{"formula": "tetragonal Mo2 Si1", "sg": "P4/nmm", "xc": "hybrid DFT (HSE06)", "density of states within about 0.2 eV of the Fermi level [states/eV per atom]": 0.512}